At the r2SCAN level, Nb₄CoSi [P4/mcc, No. 124] shows a second-highest principal plasma energy divided by the highest of 0.84, a solar absorption efficiency of a flat surface of 40 %, a light transmittance τv of a layer of thickness 200 nm under daylight illumination of 0.00 %, a localized surface plasmon resonance quality factor −ε1/ε2 at 555 nm of 0.01, a reflectance (555 nm) of 59 % and a polarised reflectance contrast ΔR at 555 nm of 10 points.
According to r2SCAN, Ca₇Tl₃O₂ [Cmmm, No. 65] has a second-highest principal plasma energy divided by the highest of 0.85, a solar absorption efficiency of a flat surface of 56 %, a localized surface plasmon resonance quality factor −ε1/ε2 at 1550 nm of 0.00, a reflectance (1550 nm) of 46 % and a polarised reflectance contrast ΔR at 1550 nm of 25 points.
According to r2SCAN, ThGe₂ (thorium digermanide) [Cmcm, No. 63] has a second-highest principal plasma energy divided by the highest of 0.89, a solar absorption efficiency of a flat surface of 43 %, a light transmittance τv of a layer of thickness 10 nm under daylight illumination of 24.7 %, a localized surface plasmon resonance quality factor −ε1/ε2 at 555 nm of 0.00, a reflectance (555 nm) of 52 % and a polarised reflectance contrast ΔR at 555 nm of 12 points.
At the r2SCAN level, Ti3GeC2 [P63/mmc] shows a second-highest principal plasma energy divided by the highest of 1, a solar absorption efficiency of a flat surface of 46 %, a light transmittance τv of a layer of thickness 200 nm under daylight illumination of 0.00 %, a localized surface plasmon resonance quality factor −ε1/ε2 at 555 nm of 0.00, a reflectance (555 nm) of 50 % and a polarised reflectance contrast ΔR at 555 nm of 2 points.
According to r2SCAN, Cu7Al [Fm-3m] has a second-highest principal plasma energy divided by the highest of 1, a solar absorption efficiency of a flat surface of 21 %, a light transmittance τv of a layer of thickness 10 nm under daylight illumination of 41 %, a localized surface plasmon resonance quality factor −ε1/ε2 at 633 nm of 1.78, a reflectance (633 nm) of 77 % and a polarised reflectance contrast ΔR at 633 nm of 0 points.
According to r2SCAN, Hf₆Sn₂O [P4/mnc, No. 128] has a second-highest principal plasma energy divided by the highest of 0.93, a solar absorption efficiency of a flat surface of 42 %, a light transmittance τv of a layer of thickness 200 nm under daylight illumination of 0.00 %, a localized surface plasmon resonance quality factor −ε1/ε2 at 555 nm of 0.10, a reflectance (555 nm) of 51 % and a polarised reflectance contrast ΔR at 555 nm of 2 points.
At the r2SCAN level, Hf₃AlC [Cmcm, No. 63] shows a second-highest principal plasma energy divided by the highest of 0.58, a solar absorption efficiency of a flat surface of 50 %, a light transmittance τv of a layer of thickness 10 nm under daylight illumination of 28 %, a localized surface plasmon resonance quality factor −ε1/ε2 at 633 nm of 0.00, a reflectance (633 nm) of 48 % and a polarised reflectance contrast ΔR at 633 nm of 7 points.
According to r2SCAN+rVV10, ZrCo₃Si₂ [C2/m, No. 12] has a second-highest principal plasma energy divided by the highest of 0.88, a solar absorption efficiency of a flat surface of 45 %, a light transmittance τv of a layer of thickness 10 nm under daylight illumination of 22 %, a localized surface plasmon resonance quality factor −ε1/ε2 at 633 nm of 0.00, a reflectance (633 nm) of 55 % and a polarised reflectance contrast ΔR at 633 nm of 2 points.
According to r2SCAN, WRu3 [P63/mmc] has a second-highest principal plasma energy divided by the highest of 0.72, a solar absorption efficiency of a flat surface of 34 %, a light transmittance τv of a layer of thickness 10 nm under daylight illumination of 10 %, a localized surface plasmon resonance quality factor −ε1/ε2 at 633 nm of 0.00, a reflectance (633 nm) of 60 % and a polarised reflectance contrast ΔR at 633 nm of 1 points.
According to r2SCAN, Ti₃Mo [Cmcm, No. 63] has a second-highest principal plasma energy divided by the highest of 1, a solar absorption efficiency of a flat surface of 37 %, a light transmittance τv of a layer of thickness 10 nm under daylight illumination of 25 %, a localized surface plasmon resonance quality factor −ε1/ε2 at 633 nm of 0.16, a reflectance (633 nm) of 57 % and a polarised reflectance contrast ΔR at 633 nm of 5 points.
According to r2SCAN, La₃Pd₄Zn₇ [C2/m, No. 12] has a second-highest principal plasma energy divided by the highest of 0.76, a solar absorption efficiency of a flat surface of 35 %, a light transmittance τv of a layer of thickness 200 nm under daylight illumination of 0.00 %, a localized surface plasmon resonance quality factor −ε1/ε2 at 555 nm of 0.53, a reflectance (555 nm) of 60 % and a polarised reflectance contrast ΔR at 555 nm of 5 points.
At the r2SCAN level, ZrBi [Cmcm, No. 63] shows a second-highest principal plasma energy divided by the highest of 0.90, a solar absorption efficiency of a flat surface of 48 %, a light transmittance τv of a layer of thickness 10 nm under daylight illumination of 23 %, a localized surface plasmon resonance quality factor −ε1/ε2 at 633 nm of 0.00, a reflectance (633 nm) of 51 % and a polarised reflectance contrast ΔR at 633 nm of 8 points.
At the r2SCAN level, ThRu₂Ge₂ [I4/mmm, No. 139] shows a second-highest principal plasma energy divided by the highest of 0.57, a solar absorption efficiency of a flat surface of 51 %, a light transmittance τv of a layer of thickness 10 nm under daylight illumination of 26 %, a localized surface plasmon resonance quality factor −ε1/ε2 at 633 nm of 0.00, a reflectance (633 nm) of 45 % and a polarised reflectance contrast ΔR at 633 nm of 17 points.
According to r2SCAN, Fe₆Co [R-3m, No. 166] has a second-highest principal plasma energy divided by the highest of 1, a solar absorption efficiency of a flat surface of 39 %, a light transmittance τv of a layer of thickness 10 nm under daylight illumination of 23 %, a localized surface plasmon resonance quality factor −ε1/ε2 at 633 nm of 0.08, a reflectance (633 nm) of 55 % and a polarised reflectance contrast ΔR at 633 nm of 0 points.
According to r2SCAN, Ni₃C (nickel carbide) [R-3c, No. 167] has a second-highest principal plasma energy divided by the highest of 0.82, a solar absorption efficiency of a flat surface of 43 %, a light transmittance τv of a layer of thickness 10 nm under daylight illumination of 30 %, a localized surface plasmon resonance quality factor −ε1/ε2 at 633 nm of 0.18, a reflectance (633 nm) of 54 % and a polarised reflectance contrast ΔR at 633 nm of 11 points.
At the r2SCAN level, ZnCr₂Te₄ [Fd-3m, No. 227] (remark: only rough, in a semimetal) shows a second-highest principal plasma energy divided by the highest of 1.
According to r2SCAN+D4, BiSb₂Te₃ [P-3m1, No. 164] (remark: only rough, in a semimetal) has a second-highest principal plasma energy divided by the highest of 1.
According to r2SCAN, PrSbTe [P4/nmm] has a second-highest principal plasma energy divided by the highest of 1, a solar absorption efficiency of a flat surface of 52 %, a light transmittance τv of a layer of thickness 10 nm under daylight illumination of 54 %, a localized surface plasmon resonance quality factor −ε1/ε2 at 633 nm of 0.00, a reflectance (633 nm) of 32 % and a polarised reflectance contrast ΔR at 633 nm of 2 points.
According to r2SCAN, TiPd2Al3 [P4/mmm] has a second-highest principal plasma energy divided by the highest of 1, a solar absorption efficiency of a flat surface of 41 %, a light transmittance τv of a layer of thickness 10 nm under daylight illumination of 30 %, a localized surface plasmon resonance quality factor −ε1/ε2 at 633 nm of 0.32, a reflectance (633 nm) of 57 % and a polarised reflectance contrast ΔR at 633 nm of 5 points.
According to r2SCAN, AlHf₄N₃ [P6₃/mmc, No. 194] has a second-highest principal plasma energy divided by the highest of 0.93, a solar absorption efficiency of a flat surface of 37 %, a light transmittance τv of a layer of thickness 10 nm under daylight illumination of 17 %, a localized surface plasmon resonance quality factor −ε1/ε2 at 633 nm of 0.091, a reflectance (633 nm) of 62 % and a polarised reflectance contrast ΔR at 633 nm of 1 points.
At the r2SCAN level, η-carbide W₄Ni₂C shows a second-highest principal plasma energy divided by the highest of 1, a solar absorption efficiency of a flat surface of 42 %, a light transmittance τv of a layer of thickness 200 nm under daylight illumination of 0.00 %, a localized surface plasmon resonance quality factor −ε1/ε2 at 555 nm of 0.00, a reflectance (555 nm) of 56 % and a polarised reflectance contrast ΔR at 555 nm of 0 points.
At the r2SCAN level, FeIr5 [Cmmm] shows a second-highest principal plasma energy divided by the highest of 0.90, a solar absorption efficiency of a flat surface of 24 %, a light transmittance τv of a layer of thickness 200 nm under daylight illumination of 0.00 %, a localized surface plasmon resonance quality factor −ε1/ε2 at 555 nm of 0.58, a reflectance (555 nm) of 74 % and a polarised reflectance contrast ΔR at 555 nm of 3 points.
According to r2SCAN, HfGeTe [P4/nmm] has a second-highest principal plasma energy divided by the highest of 1, a solar absorption efficiency of a flat surface of 51 %, a light transmittance τv of a layer of thickness 10 nm under daylight illumination of 26 %, a localized surface plasmon resonance quality factor −ε1/ε2 at 633 nm of 0.00, a reflectance (633 nm) of 43 % and a polarised reflectance contrast ΔR at 633 nm of 4 points.
At the r2SCAN level, ThS (thorium monosulfide) [Fm-3m, No. 225] shows a second-highest principal plasma energy divided by the highest of 1, a solar absorption efficiency of a flat surface of 27 %, a light transmittance τv of a layer of thickness 200 nm under daylight illumination of 0.00 %, a localized surface plasmon resonance quality factor −ε1/ε2 at 555 nm of 1.94, a reflectance (555 nm) of 75 % and a polarised reflectance contrast ΔR at 555 nm of 0 points.